Within transition-state theory on rev-vdW-DF2//r²SCAN+rVV10, the reaction [C4H10O3P]H* + Ru(EtCp)2 → [C4H10O3P]Ru(EtCp)* + EtCpH (Ru(EtCp)2 = bis(ethylcyclopentadienyl)ruthenium) at a full inhibitor layer of butylphosphonic acid (bound by BuPO3H2 + OH* → PC4H10O3* + H2O; 3.3 per nm²) on amorphous HfO2 with 6.7 OH per nm² (1.19 nm² cell, gas at 10 Pa) (remark: not checked against measurements; from a constrained structure, not a true saddle; one patch of a glass that a learned potential made; with estimated vibrations) is found to have an Arrhenius activation energy referenced to the adsorbed state at 250 °C of 2.75 eV, a log10 of the first-order rate constant for reaction of the adsorbed species, in s⁻¹, at 250 °C of -14.0, a lg(k_rev/s⁻¹), T = 250 °C of 3.9 and a lg of the reactive collision probability at the surface at 250 °C of -26.5.